Computed values

Compound & Space group & System & Method & Remark & Result \\
\hline
the gas-phase reaction Si(OCH3)3(CH2CH2CH3) + cyclo[NHSiH2NHSiH2] → Si(OCH3)2(CH2CH2CH3)(NHSiH2NHSiH2OCH3) & - & second reactant: a molecular model of a silazane ring of two Si; surface modeled: silicon nitride & ωB97X-D3(BJ) & a structure keeps a stray imaginary mode & TS entropy at 298 K and 1 bar relative to separated reactants (singlet pathway, step 1 of 2) -212.9 J/(mol K); zero-point correction to the barrier measured from the separated reactants for step 1 of 2 on the singlet pathway 10.4 kJ/mol \\
thermal ALD of Co on Co(0001) with an Co(tmeda)Cl2 half-cycle followed by a Zn(C2H5)2 half-cycle & - & doses: 10 Pa for 2 s then 100 Pa for 10 s, with 5 s purges, tmeda: tetramethylethylenediamine & a mean-field microkinetic model on r²SCAN+rVV10//rev-vdW-DF2 (worse than guessing on published processes) & this model missed its lab check; the model has no sink for the precursor's carbon, so any that stays limits growth; saturation is unsure, as dense layers rebuild the surface; the cycles deposit an excess of the co-reactant's metal, off the film's composition, with solid C favoured; the co-reactant alone keeps depositing its own metal; the outcome rests on a by-product's vapour pressure, which is very unsure & net number of Co atoms deposited per unit area per cycle at 300 °C 0.31 atoms/nm²; net number of Co atoms deposited per unit area per cycle at 400 °C 1.0 atoms/nm² \\
lanthanum interstitial in amorphous Na2Si2O5 & - & q = +3, ensemble mean over amorphous models, lowest-energy site in each & r²SCAN & this method missed its lab check; a learned potential made the glass & nearest-neighbour distance from La 2.37 angstrom \\
c-boron nitride & - & Si_B-Mg_B pair, charge 0, atom: N with 2 B at 1.51 Å, 1 Si at 1.64 Å and 1 Mg at 1.85 Å, 1.6 Å from the defect & r²SCAN & - & ground-state Bader charge of N -2.27 e; Bader charge difference Δq of N (defective minus pristine crystal) -0.08 e \\
calcium interstitial in amorphous Ga2O3 & - & charge q = +2, average of all cells & HSE06 on r²SCAN geometries & not checked against measurements; a learned potential made the glass; a lower path may be missing & diffusion barrier for 10 Å of travel starting at the global-minimum site 3.37 eV \\
MgSe2Zn & P-4m2 & W_i, atomically ordered alloy & HSE06 & a lower state may be missing; this method missed its lab check on levels & emission bandwidth at room temperature for hole capture by a center of charge +1 0.34 eV \\
beta-trisilicon tetranitride & P6_3/m & H_i-Ti_Si pair, charge-state-specific ground-state geometry & r²SCAN & not checked against measurements & (+1/0) charge transition level above the VBM 2.38 eV; rate of change with pressure of ET − EV for the (+1/0) level 9 meV/GPa; pressure coefficient of the (+1/0) transition level relative to the conduction band, as depth below the CBM 6 meV/GPa \\
Ga solute at the (11-21)[1-100] symmetrical tilt grain boundary in hcp Ru & - & substituted for the most compressed Ru atom, one solute atom per 0.84 nm² of grain boundary & r²SCAN & this method missed its lab check & dopant or impurity segregation energy, bulk Ru substitutional site as zero (negative if trapped) -0.20 eV \\